Simulation summary

r2SCAN run on PdY₂Ge₃ [P6/mmm] finished: 4p-projected electron count per Ge site in the occupied bands = 3.0, occupied Ge 4p band centre relative to EF = -3.63 eV
r2SCAN run on nepheline (K₀.₂₅Na₀.₇₅AlSiO₄) finished: 2p-projected electron count per O site in the occupied bands = 5.2, oxygen 2p band centre (filled states only, valence band top at zero) = -2.21 eV
r2SCAN+rVV10 run on VPdRb₂S₄ [Fddd] finished: 4p-projected electron count per Rb site in the occupied bands = 6.0, occupied Rb 4p band centre relative to EF = -11.01 eV, 4d-projected electron count per Pd site in the occupied bands = 8.9, occupied Pd 4d band centre relative to EF = -2.97 eV, 3d-projected electron count per V site in the occupied bands = 3.8, occupied V 3d band centre relative to EF = -2.85 eV
r2SCAN+rVV10 run on C₈H₄F₄O [P2₁/c] finished: 2p-projected electron count per F site in the occupied bands = 5.2, fluorine 2p band centre (filled states only, valence band top at zero) = -5.60 eV
r2SCAN run on AlSiP₃ [Pnma] finished: 3p-projected electron count per Al site in the occupied bands = 1.9, 3p-projected electron count per Si site in the occupied bands = 2.4, 3p-projected electron count per P site in the occupied bands = 3.7, phosphorus 3p band centre (filled states only, valence band top at zero) = -3.87 eV
r2SCAN run on Sc₂AsS [R-3m] finished: 3p-projected electron count per S site in the occupied bands = 4.8, occupied S 3p band centre relative to EF = -5.40 eV
r2SCAN+rVV10 run on TlNdTe2 [R-3m] finished: 5p-projected electron count per Te site in the occupied bands = 4.5, tellurium 5p band centre (filled states only, valence band top at zero) = -2.53 eV
r2SCAN run on ordered HfVGe₀.₅Si₀.₅ [P4mm] finished: 5d-projected electron count per Hf site in the occupied bands = 3.2, occupied Hf 5d band centre relative to EF = -2.17 eV, 3d-projected electron count per V site in the occupied bands = 4.0, occupied V 3d band centre relative to EF = -1.62 eV, 4s-projected electron count per Ge site in the occupied bands = 1.3, occupied Ge 4s band centre relative to EF = -9.44 eV
r2SCAN run on CsScC₂O₆ [C2/c] finished: 5p-projected electron count per Cs site in the occupied bands = 6.0, cesium 5p band centre (filled states only, valence band top at zero) = -6.19 eV, 3d-projected electron count per Sc site in the occupied bands = 1.2, scandium 3d band centre (filled states only, valence band top at zero) = -3.94 eV, 2p-projected electron count per C site in the occupied bands = 1.4, carbon 2p band centre (filled states only, valence band top at zero) = -6.04 eV
r2SCAN+rVV10 run on Cs₂Po [Fm-3m] finished: 5p-projected electron count per Cs site in the occupied bands = 6.0, cesium 5p band centre (filled states only, valence band top at zero) = -8.70 eV, 6p-projected electron count per Po site in the occupied bands = 5.3, polonium 6p band centre (filled states only, valence band top at zero) = -0.28 eV
r2SCAN run on Fe₂GdSi₂ [I4/mmm] finished: 5d-projected electron count per Gd site in the occupied bands = 2.4, occupied Gd 5d band centre relative to EF = -2.89 eV, 4f-projected electron count per Gd site in the occupied bands = 7.0, occupied Gd 4f band centre relative to EF = -4.81 eV, 3d-projected electron count per Fe site in the occupied bands = 6.8, occupied Fe 3d band centre relative to EF = -2.65 eV
r2SCAN run on Sn₂PdIrSr [P4/nmm] finished: 5d-projected electron count per Ir site in the occupied bands = 8.3, occupied Ir 5d band centre relative to EF = -2.43 eV, 4d-projected electron count per Pd site in the occupied bands = 9.4, occupied Pd 4d band centre relative to EF = -3.21 eV, 5s-projected electron count per Sn site in the occupied bands = 1.5, occupied Sn 5s band centre relative to EF = -7.76 eV
r2SCAN+rVV10 run on C₄H₁₄F₂N₂O₁₀P₂U₂ [P-1] finished: 2p-projected electron count per O site in the occupied bands = 4.7, oxygen 2p band centre (filled states only, valence band top at zero) = -2.23 eV, 2p-projected electron count per F site in the occupied bands = 5.5, fluorine 2p band centre (filled states only, valence band top at zero) = -3.16 eV
r2SCAN+U run on CrVO4-type titanium(III) orthophosphate [Cmcm] finished: 3d-projected electron count per Ti site in the occupied bands = 2.1, titanium 3d band centre (filled states only, valence band top at zero) = -2.98 eV, 3p-projected electron count per P site in the occupied bands = 1.0, phosphorus 3p band centre (filled states only, valence band top at zero) = -7.23 eV, 2p-projected electron count per O site in the occupied bands = 5.0, oxygen 2p band centre (filled states only, valence band top at zero) = -4.92 eV
r2SCAN run on BaRhIrZn [R3m] finished: 5p-projected electron count per Ba site in the occupied bands = 6.0, occupied Ba 5p band centre relative to EF = -13.79 eV, 4d-projected electron count per Rh site in the occupied bands = 8.5, occupied Rh 4d band centre relative to EF = -2.62 eV, 5d-projected electron count per Ir site in the occupied bands = 8.3, occupied Ir 5d band centre relative to EF = -2.47 eV
r2SCAN+rVV10 run on Cs3Ta2OCl10 [I4/mmm] finished: 3p-projected electron count per Cl site in the occupied bands = 5.5, chlorine 3p band centre (filled states only, valence band top at zero) = -4.46 eV